DFT results

With r2SCAN molecular dynamics, we obtain for a recoiling N atom in Si2N2O (sinoite structure, axes c < b < a, bonded to 3 Si, 200-atom cell at 0 K, kicked about 3° off the line of one of its bonds, towards that neighbour, 3° from pointing at a bonded neighbour, 167° from the c axis, on a line that passes 0.1 Å from the Si atom 1.7 Å ahead, one trajectory after a recoil of 74 eV) a potential energy relative to the perfect crystal at 2.48 fs of 31.64 eV, a potential energy relative to the perfect crystal at 3.66 fs of 51.90 eV, a potential energy relative to the perfect crystal at 5.24 fs of 16.99 eV, a potential energy relative to the perfect crystal at 8.16 fs of 8.48 eV, a potential energy relative to the perfect crystal at 11.78 fs of 14.27 eV and a potential energy relative to the perfect crystal at 17.74 fs of 22.12 eV.